Simulation summary

* substitutional Nb on the Ta site in amorphous Ta36Si14N50, sample mean, one value per site: r2SCAN (remark: not checked against measurements; a learned potential made the glass; only 1 site gave a value) substitution energy (against bulk Nb and bulk Ta) 0.03 eV
* reaction Me-amd* + O* → CH3NC(CH2)NCH3* + OH* on Ru(10-11), Me-amd: N,N'-dimethylacetamidinate: harmonic transition-state theory on r2SCAN+rVV10//rev-vdW-DF2 (remark: the same calculation in rev-vdW-DF2 missed its lab check on barriers; the barrier may be too low, as DFT didn't follow the whole path) log10 of the forward rate constant in s⁻¹ (200 °C, per site at unit coverages) -0.3, log10 of the forward rate constant in s⁻¹ (300 °C, per site at unit coverages) 1.9, log10 of the forward rate constant in s⁻¹ (400 °C, per site at unit coverages) 3.5, log10 of the backward rate constant in s⁻¹ (300 °C, per site at unit coverages) 4.8
* gas-phase dissociative electron attachment e⁻ + SiF2(NHtBu) → SiF2⁻ + NHtBu: B2GP-PLYP-D3(BJ)//ωB97X-D3(BJ) (remark: not checked against measurements) thermochemical threshold energy at 0 K 2.12 eV
* SiMe3(NMe2) adsorbed on bare α-MoO3(010), adsorbed without dissociation, 0.77/nm²: rev-vdW-DF2//r2SCAN+rVV10 (remark: not checked against measurements; the gap nearly closes, so it's sensitive to the cell and method; at best metastable, as a reacted form is lower in r2SCAN+rVV10) adsorption energy (negative if bound) -0.74 eV